| compound | case | functional | remark | isotropic ³⁵Cl hyperfine coupling a [MHz] | axial ³⁵Cl hyperfine coupling b (A∥ = a + 2b) [MHz] |
|---|---|---|---|---|---|
| 4H-silicon carbide | vanadium-on-silicon substitution paired with a chlorine-on-carbon substitution, 4H polytype, charge 0, spin 1, on the quasi-cubic site of C and the quasi-cubic site of Si, about Cs symmetry, nucleus: Cl with 2 Si at 2.23 to 2.24 Å and 1 V at 2.35 Å, part of the defect, 2.35 Å from the atom with the most spin | DD-PBE0 on HSE06 geometries | the isotropic part lacks core polarization | -1.86 | -0.97 |